DFT results

[DFT-LDA] parallel bilayer of BN midway between Ab Bc and Ab Ca stacking, stacking listed bottom to top, anions in uppercase, symmetric dual-gate doping, electronic temperature 300 K, fixed atomic positions (remark: not checked against measurements): electronic free energy relative to Ab Bc stacking with 3×10¹³ holes per cm² = 3.63 meV per unit cell, electronic free energy relative to Ab Bc stacking with 1×10¹³ holes per cm² = 4.36 meV per unit cell, electronic free energy relative to Ab Bc stacking with 0.3×10¹³ holes per cm² = 4.57 meV per unit cell, electronic free energy relative to Ab Bc stacking with no carriers = 4.65 meV per unit cell